{"compound": "niobium disilicide", "space_group": "P6₂22", "system": "Pd impurity, Δμi ≤ 0 and vacancy E_f ≥ 0 as the only bounds on the rich limits, no limits from other compounds", "method": "PBEsol on r²SCAN geometries", "remark": "not checked against measurements", "equilibrium activation energy of diffusion as an interstitial, from its most stable site (Nb-rich) [eV]": 3.75, "equilibrium activation energy of diffusion as an interstitial, from its most stable site (Si-rich) [eV]": 4.13}